VO2(B) (space group C2/m)
functional: r2SCAN+U
energy liberated by reaction with solid H2O: 0.05 eV per molecule

MgAlCrO4 spinel (space group Imma)
functional: r2SCAN+U
energy liberated by reaction with solid H2O: 0.15 eV per molecule

Sr4CaO5 (space group I4/m)
functional: r²SCAN
remark: the crystal is unstable
energy liberated by reaction with solid H2O: 0.83 eV per molecule